Calculated properties

[evGW@r²SCAN] Zn2PbSeS3 (Cm), fixed Zn2SnSeS3 cell: theoretical Eg = 1.72 eV
[HSE06] LuRhH6 (R-3m): theoretical Eg = 1.67 eV
[r²SCAN] Sr2ScSbO6 (I4/m): theoretical Eg^dir = 4.492 eV
[HISS+SOC] HgP2 (P63/mmc) (remark: doubtful: it relaxed to a cell whose proportions differ from the given one's by over 8%; without LO-TO splitting): highest optical phonon frequency at Γ = 566 cm⁻¹
[r²SCAN] BaZrAsPO8 (Cm), -0.8% biaxial strain in the (001) plane: largest Zr–ligand distance in the first coordination shell = 2.105 Å, ε⊥ (normal to the (001) plane) = 0.544 %
[AM05] VPd2 (Immm), ε = -2.4% along [001], all other strain components zero: theoretical Eg = 0.00 eV
[r²SCAN+rVV10] ZnAsTe (Pmn21) (remark: doubtful: it includes the strain energy of another functional's geometry): heat of formation = -0.06 eV per atom
[r²SCAN] CuTaO3 (R-3c): heat of formation = -2.23 eV per atom